Computed values

1. CdCo2O3 (space group P3m1): MACE-MPA-0 (machine-learned potential) (remark: not the ground state) Hill shear modulus 25.73 GPa, polycrystalline Young's modulus (Hill) 72.24 GPa, C11 174.7 GPa, C12 109.2 GPa, C13 91.24 GPa, C33 195.6 GPa